Compound & System & Method & Remark & Relative lowering of the 300 K lattice thermal conductivity [%] & Defect contribution to the thermal resistivity at 300 K [m K/kW] \\
\hline
4H-silicon carbide & carbon-site arsenic, 4H, hexagonal carbon site, +1 charge state, defect density 1e20 cm⁻³, electron-phonon scattering neglected, isotropic average & HSE06 (partly with r2SCAN force constants) + T-matrix and Boltzmann transport & the same calculation in r2SCAN missed its lab check on dopants that give free carriers; the defect's scattering is probably a little low & 59 & 3.0 \\
cubic diamond (carbon) & substitutional indium atom, q = +1, S = 2/2, without phonon–carrier scattering, n_def = 1×10²⁰ cm⁻³ & PBEsol (partly with r2SCAN force constants) + T-matrix and Boltzmann transport & the same calculation in r2SCAN missed its lab check on dopants that give free carriers; leaves out scattering by the defect's spin or reorientation; rough, as its spin state depends on the k-points & 84 & 2.4 \\